Q: What does PET-MAD-S 1.6+D3(BJ) (machine-learned potential) give for NbMo2ReS8 (Imm2) (remark: without LO-TO splitting)?
A: The highest zone-center phonon is 440 cm⁻¹.

Q: What does SevenNet-l3i5 (machine-learned potential) give for Hf2CN (P2/m)?
A: The formation energy is -1.46 eV per atom.

Task: estimate the SevenNet-l3i5 (machine-learned potential) result for Mg2ZrTiO6 (P4/mmm).
Answer: elastic constant C44 45.14 GPa

Task: estimate the optB88-vdW result for kesterite MgCu2SnS4.
Answer: electron effective mass 0.10 electron masses